orthorhombic Ca2OS (#59) by r2SCAN meta-GGA => average electron effective mass 0.51 mₑ
trigonal Au3CuNi2Sn6 (#162), biaxial ε_∥ = -0.5%, (0001) plane by r2SCAN meta-GGA => energy relative to the unstrained structure 0.588 meV atom⁻¹, direction-averaged in-plane stress σ_ip (positive for tension) -0.799 GPa
triclinic C4H4Br2 (#2), fixed C4H4I2 cell by GW (G0W0@r2SCAN) => computed E_g (direct) 5.948 eV
pyrite-type MgO2 by HSE06 hybrid DFT => average electron effective mass 1.59 mₑ
CCr2Ga MAX phase, uniaxially strained by +3% along [0001] by DFT (PBEsol) => DOS near E_F (about ±0.2 eV) 0.814 states/eV per atom, energy relative to the unstrained structure 8.181 meV atom⁻¹, stress along the uniaxial loading direction (positive for tension) 8.247 GPa
tetragonal Br5ClCs2Zr (#107) by DFT (PBEsol) => computed E_g (direct) 2.709 eV
monoclinic HfPt2S10Ta2 (#12), pressure: 4.5 GPa by r2SCAN+D3(BJ) => R(589 nm) 39.48 %, n(589 nm) 3.389, optical extinction coefficient at a wavelength of 589 nm 1.771, n(193 nm) 2.103, optical extinction coefficient at a wavelength of 193 nm 1.681
Nb6CuP2 (P-62m), on the lattice of Zr6CuP2 by DFT (PBEsol) => DOS near E_F (about ±0.2 eV) 0.966 states/eV per atom
trigonal CdMg2S4Zn (#156) by MACE-MPA-0 (machine-learned potential) => volume 23.2 Å³/atom
trigonal Al5As4InP2 (#156), uniaxially strained by +2% along [1-100] by HSE06 hybrid DFT => computed E_g 1.38 eV
tetragonal Ag5Si2Y2 (#123), fixed Y2Pd5Si2 cell by HSE06 hybrid DFT => DOS near E_F (about ±0.2 eV) 0.405 states/eV per atom
trigonal S2TiV (#149) by MACE-MPA-0 (machine-learned potential) => volume 14.0 Å³/atom